monoclinic NpAc₂Cs₃Te₆ [C2/m] / r2SCAN+rVV10 / magnetization 0.088 T
orthorhombic FeMn₅V₆ [Immm] / r2SCAN / magnetization M 0.2 μB per atom